First-principles data

r2SCAN+rVV10 predicts that Bi₄O₅I₂ [P2₁/c] has an enthalpy of formation of -1.18 eV per atom.
HSE06 predicts that BeCdGe₂Sb₄ [I4̄] has a theoretical minimum direct band gap of 0.58 eV and a theoretical E_g (with SOC) of 0.22 eV.
r2SCAN+rVV10 predicts that Mg₂Zn₃SeS₄ [I4̄m2] has an aa component of the lattice thermal conductivity tensor at 300 K (BTE with r2SCAN force constants) of 15.51 W m⁻¹ K⁻¹, a r2SCAN lattice thermal conductivity κ_L in the b direction at 300 K from the phonon Boltzmann equation of 15.51 W m⁻¹ K⁻¹, a c-axis lattice thermal conductivity at 300 K from the Boltzmann transport equation with r2SCAN of 8.50 W m⁻¹ K⁻¹, a r2SCAN BTE mean free path Λ_50 at 50% thermal conductivity accumulation at 300 K of 100.8 nm, a direction-averaged phonon thermal conductivity of the isotopically pure crystal at 300 K from the Boltzmann transport equation with r2SCAN of 13.86 W m⁻¹ K⁻¹ and a four-phonon scattering fraction for heat-carrying modes at 300 K from the Boltzmann transport equation with r2SCAN of 13.5 %.
r2SCAN predicts that GdYCo₄B₄ [P4/mmm] (remark: the magnetic order is undecided) has a maximum local magnetic moment of 7.05 μ_B, a magnetization of 0.00 T, a modulus of the electron spin polarization P(E_F) of 0.00 % and an E(lowest non-FM order) − E(FM) of -2 meV per magnetic atom.